crystal  symmetry  case  theory  result
WMoS3Se  P3m1  -1.5% uniaxial strain along [0001]  PBE+D3(BJ)  lowest optical phonon at the zone centre (negative if imaginary) 36.76 cm⁻¹
Nb2Cr2CN  P4mm  -3% uniaxial strain along [100]  r2SCAN  lattice constant c 7.337 Å; density 7.855 g/cm³; mean distance to the nearest neighbour 2.072 Å; shortest distance from C to its first shell of neighbours 2.053 Å; longest distance from C to its first shell of neighbours 2.296 Å; mean transverse strain 0.807 %